Computed values

Q: What does LAK on r²SCAN geometries give for Nb-doped ZnO (P63mc, 1.39% of Zn sites substituted, 5.9×10²⁰ cm⁻³) (neutral dopants in periodic images, cell of undoped host at r2SCAN, C<sub>s</sub>, no SOC) (remark: not checked against measurements; another form is close in energy, and other methods may prefer it)?
A: The fraction of the conduction band edge state on niobium is 0.7 % and the CB edge exchange splitting (minority spin minus majority spin) is 0.010 eV.